At the r²SCAN+rVV10 with HSE06 band edges level, Fm-3m PbSe(110) on R-3c LaAlO3(11-20) (remark: this method missed its lab check) shows a conduction band offset of the film with respect to the substrate of -2.40 eV.
At the r²SCAN+rVV10 with HSE06 band edges level, R-3m GeSb2Te4(0001) on P63/mmc CuAlO2(10-10) (remark: this method missed its lab check) shows a conduction band offset of the film with respect to the substrate of -1.87 eV.
At the r²SCAN+rVV10 with HSE06 band edges level, a cubic lead sulfide (100)/C-type lutetium pyrosilicate (110) junction (remark: this method missed its lab check) shows a conduction band offset of the film with respect to the substrate of -3.26 eV.
At the r²SCAN+rVV10 with HSE06 band edges level, a cubic lead telluride (110)/orthorhombic silver(III) oxide (110) junction (remark: this method missed its lab check) shows a conduction band offset of the film with respect to the substrate of 0.02 eV.
According to r²SCAN+rVV10 with HSE06 band edges, a chalcopyrite CaGeN<sub>2</sub>(110)/cubic lead telluride (111) junction (remark: this method missed its lab check) has a conduction band offset of the film with respect to the substrate of 2.55 eV.
According to r²SCAN+rVV10 with HSE06 band edges, a cubic silicon(111)/cubic potassium hexachloropalladate(IV) (111) junction (remark: this method missed its lab check) has a conduction band offset of the film with respect to the substrate of -0.18 eV.
According to r²SCAN+rVV10 with HSE06 band edges, Cmc21 Bi2GeO5(100) on Pcca BiGaO3(001) (remark: this method missed its lab check) has a conduction band offset of the film with respect to the substrate of -0.66 eV.
At the r²SCAN+rVV10 with HSE06 band edges level, an orthorhombic Bi<sub>2</sub>GeO<sub>5</sub>(110)/orthorhombic bismuth indate (100) junction (remark: this method missed its lab check) shows a conduction band offset of the film with respect to the substrate of -0.71 eV.
At the r²SCAN+rVV10 with HSE06 band edges level, an orthorhombic dicalcium silicate (100)/cubic lead sulfide (110) junction (remark: this method missed its lab check) shows a conduction band offset of the film with respect to the substrate of 2.44 eV.
According to DFT-HSE06, a tetragonal magnesium silicon arsenide (001)/chalcopyrite magnesium germanium arsenide (001) junction, coincidence cell 2 (remark: not checked against measurements) has a conduction band offset of the film with respect to the substrate of 0.06 eV.
According to r²SCAN+rVV10 with HSE06 band edges, a trigonal thulium oxysulfide (0001)/tetragonal bismuth oxyselenide (101) junction (remark: 4f levels left out) has a conduction band offset of the film with respect to the substrate of 2.95 eV.
According to r²SCAN+rVV10 with HSE06 band edges, a tetragonal bismuth oxychloride (001)/rhombohedral RbHoS<sub>2</sub>(10-11) junction (remark: 4f levels left out; this method missed its lab check) has a conduction band offset of the film with respect to the substrate of -2.78 eV.
According to r²SCAN+rVV10 with HSE06 band edges, a tetragonal PZT 50/50 (110) [perovskite (100)]/cubic calcium sulfide (100) junction (remark: this method missed its lab check) has a conduction band offset of the film with respect to the substrate of -1.30 eV.
At the r²SCAN+rVV10 with HSE06 band edges level, a cubic zinc sulfide (110)/tetragonal bismuth oxyselenide (103) junction shows a conduction band offset of the film with respect to the substrate of 1.99 eV.
At the r²SCAN+rVV10 with HSE06 band edges level, an orthorhombic germanium monosulfide (100)/rhombohedral GST124(0001) junction (remark: this method missed its lab check) shows a conduction band offset of the film with respect to the substrate of 1.07 eV.
At the r²SCAN+rVV10 with HSE06 band edges level, P63/mmc WS2(0001) on Fm-3m PbSe(111) (remark: this method missed its lab check) shows a conduction band offset of the film with respect to the substrate of 0.24 eV.